Calculated properties

Task: estimate the r²SCAN result for Si2ON2 [C2/c].
Answer: magnetic moment per atom 0.00 μB/atom